Relaxed structures from a DFT study of GaAlAs2 (P-4m2) with Zn on 6.25% of the Al sites (6.8×10²⁰ cm⁻³); ordered alloy, periodic array of neutral dopants, at the undoped r2SCAN lattice

They can include metastable forms, forms that only their symmetry keeps from distorting, and reference structures, such as a clean host or a free molecule. Many lattices were held, and may come from another functional.

A doped cell (15 Al, 32 As, 16 Ga and 1 Zn atoms), relaxed in r2SCAN on the undoped crystal's lattice:
64
Lattice="8.0284 8.0284 0 -8.0284 8.0284 0 0 8.0284 11.3381" pbc="T T T"
Ga -0.009 0.026 0.01
Ga -4.014 4.019 0.002
Ga -0.008 3.993 0.011
Ga 0.002 8.024 0.003
Ga 4.013 8.024 0.004
Ga -4.001 8.051 0.011
Ga -4.002 12.02 0.01
Ga 0.004 12.049 0.005
As 0.011 2.009 1.43
As -4.016 6.028 1.423
As 0.004 6.016 1.424
As 4.013 6.014 1.423
As -4.02 10.036 1.429
As 0.007 10.035 1.422
As 4.013 10.036 1.421
As 0.005 14.059 1.423
Al -2.006 6.02 2.835
Zn -6.017 10.037 2.832
Al -2.017 10.036 2.817
Al 2.01 10.035 2.834
Al 6.036 10.035 2.818
Al -2.005 14.048 2.835
Al 2.009 6.01 2.851
Al 2.008 14.06 2.851
As -2.015 8.031 4.246
As 2.007 8.032 4.248
As -6.021 12.034 4.237
As -2.012 12.038 4.248
As 2.009 12.036 4.248
As 6.027 12.039 4.247
As -1.999 16.058 4.247
As 2.007 16.066 4.234
Ga 0.023 4.027 5.655
Ga -0.006 8.03 5.667
Ga 4.019 8.031 5.666
Ga -0.002 12.043 5.667
Ga 4.018 12.045 5.668
Ga -4.039 12.056 5.657
Ga 0.025 16.05 5.657
Ga 3.988 16.048 5.655
As 0 6.028 7.095
As -4.016 10.036 7.077
As -0.001 10.037 7.094
As 4.018 10.037 7.092
As 0 14.046 7.094
As 4.017 14.048 7.096
As -4.012 14.058 7.096
As 0.005 18.067 7.078
Al -2.016 10.034 8.5
Al 2.009 10.035 8.509
Al -2.005 14.049 8.503
Al 2.008 14.041 8.506
Al 6.023 14.049 8.504
Al -6.02 14.058 8.508
Al -1.996 18.064 8.5
Al 2.01 18.063 8.495
As -2.011 12.042 9.912
As 2.009 12.038 9.926
As -6.019 16.06 9.928
As -1.999 16.054 9.911
As 2.007 16.054 9.915
As 6.016 16.054 9.913
As -1.998 20.071 9.913
As 2.009 20.07 9.914
